formula	functional	remark	rate per path of exchange with a surface atom (25 °C) [s⁻¹]	rate per path of exchange with a surface atom (100 °C) [s⁻¹]	rate per path of exchange with a surface atom (250 °C) [s⁻¹]	rate per path of exchange with a surface atom (400 °C) [s⁻¹]
a single Re adatom on Cu(100)	transition-state theory on RPBE with r2SCAN+rVV10's prefactor	the same calculation in r2SCAN+rVV10 missed its lab check on barriers; functionals disagree on its spin; the prefactor is assumed, and may be tenfold off	24000	990000	6.7e+07	6.9e+08